Simulation summary

With r2SCAN+rVV10, we obtain for orthorhombic Cs4 In1 Sb4 Tl1 [Pnma] (temperature: 300) a lattice contribution to the c-axis thermal conductivity at 300 K from Boltzmann transport theory at the r2SCAN level of 0.23 W m-1 K-1.

With DFT (r2SCAN), we obtain for cubic O7 Ti1 V2 [Pa-3] a volume per atom of 15.7 Å3/atom.